## MnFeB<sub>2</sub>(010) surface (Amm2, #38), 7.2 Å slab
HISS results
calculated band gap E<sub>g</sub>: 0.00 eV

## Hf3BSe3 (P21/m)
BEEF-vdW results
calculated band gap E<sub>g</sub>: 0.00 eV